1. Mo3WO12 [Cm], +1.2% biaxial strain in the (001) plane: HISS theoretical minimum direct band gap 3.277 eV